Calculated properties

| formula | symmetry | system | method | remark | result |
|---|---|---|---|---|---|
| CuBSeS | Cc | - | r2SCAN | - | mean atomic volume 15 A^3/atom |
| TiNb3N4 (310) surface | Pm-3m, #221 | - | r2SCAN | perhaps lowered by a distortion | surface energy 1.7 J m⁻² |
| MgGa2GeN4 | I-42m, #121 | gap: HSE06, wavelength: 532, thickness: 500 | r2SCAN with independent particles and HSE06's gap, where absorption reaches 1 per μm | - | photon energy at which the absorption coefficient reaches 1 μm⁻¹ 3.49 eV |
| cubic YSn3 (110) surface | - | - | r2SCAN | - | electron work function 3.7 eV |
| RbIrSi | P4/nmm | - | r2SCAN | - | intraband plasma frequency for a-axis polarisation 2.51 eV; plasma frequency along the b axis 2.51 eV; plasma frequency along the c axis 0.15 eV |
| MnFe4Ga | P-1, #2 | - | r2SCAN | - | hyperbolic bandwidth 0.00 eV; metric chroma (C*) 4; lightness L* 78; CIE a* 1; b* (yellowness/blueness) 4; plasma energy (minimum over polarisation directions) 4.18 eV |
| RuAgSn4 | I422, #97 | - | r2SCAN+rVV10 | - | heat of formation 0.0 eV/atom |
| Li2HgSiO4 | I-42m, #121 | - | DD-r2SCANH with spin-orbit coupling | - | calculated band gap E_g 3.9 eV |
| BaCo2Si2O7 | C2/c, #15 | - | r2SCAN+U | - | thermal-conductivity-weighted median phonon mean free path Λ_50 at 300 K (Boltzmann transport, r2SCAN with Hubbard U) 32.8 nm; r2SCAN+U BTE 4ph share of heat-carrying phonon scattering at T = 300 K 14.0 % |
| Sr2Sc2O5 (111) surface | Cmce, #64 | - | r2SCAN | perhaps lowered by a distortion | surface energy 0.8 J m⁻² |
| Cu5O2(PO4)2 | P-1 | temperature: 300 | Boltzmann equation in r2SCAN+U | - | average frequency-normalised phonon broadening at 300 K at the r2SCAN+U level 5.9 %; relative contribution of phonon coherences to the lattice thermal conductivity at 300 K (BTE, r2SCAN+U) 30.00 % |
| ordered Ga0.875Al0.125P | F-43m, #216 | - | G0W0@r2SCAN, with spin-orbit coupling where it matters, averaged at 300 K, over all directions | - | direction-averaged hole mass from G0W0 0.519 mₑ |
| orthorhombic GdScO3 | - | - | r2SCAN | - | magnetic moment 0.0 Bohr magnetons per atom |
| Hg2TeO5 | Pna21, #33 | - | r2SCAN+rVV10 | - | magnetic moment 0.0 Bohr magnetons per atom |
| YCoSn | Pnma | - | r2SCAN | - | second-largest principal plasma energy ħω_p as a fraction of the largest 0.94; fraction of incident solar radiation absorbed by a flat surface 52 %; light transmittance τ_v of a layer of thickness 200 nm under daylight illumination 0.00 %; Q_LSP (−ε′/ε″) at 555 nm 0.00; R(555 nm) 43 %; 555 nm reflectivity contrast between light polarizations 8 points |
| NbMo3 (015) surface | Immm, #71 | - | r2SCAN | - | surface energy 3.3 J m⁻² |
| kilchoanite (Ca3Si2O7) | - | - | evGW0 | - | calculated band gap E_g 8.1 eV |
| K2TeO3 (0001) surface | P-3, #147 | - | r2SCAN | - | surface energy 0.2 J m⁻² |
| BaCd2As2O8 | P21/c, #14 | temperature: 300 | Boltzmann equation in PET-MAD, on a structure that the potential relaxed and DFT didn't | - | average phonon linewidth as a percentage of frequency at 300 K from a BTE calculation with a machine learning potential (MLP) 9.49 % |
| Sr3CaO4 | Cmmm | temperature: 300, grain: 20 | Boltzmann equation in PET-MAD, on a structure that the potential relaxed and DFT didn't | - | mean phonon thermal conductivity κ_ph at 300 K and 20 nm grain size from the Boltzmann transport equation with a machine-learned interatomic potential 2.78 W/(m·K) |
| CoSbS (110) surface | P213, #198 | non-spin-polarized | r2SCAN | may be polar | surface energy 1.2 J m⁻² |
| FeCo3Al2 | P4/mmm | gap: HSE06 | an index that was given by hand | with an index that was given by hand | reticle-induced offset in best focus between two pitches 12.4 nm; absorber thickness for OD = 3 at λ = 193 nm 57 nm; dense-line contrast of the mask 92.9 %; n_film(193 nm) 1.10; imaginary refractive index k of the film at 193 nm 1.98 |
| Rb2Mn3O4 | Ibam, #72 | - | r2SCAN | - | magnetic moment 0.0 Bohr magnetons per atom |
| Sc3Te2Se2 (001) surface | C2/m, #12 | - | r2SCAN | - | surface energy 0.3 J m⁻² |